Computed values

Compound, Symmetry, Method, E_form [eV per atom]
Fe7O8, P-1, r²SCAN+U, -1.47
FeHoC2, Cc, r²SCAN, -0.31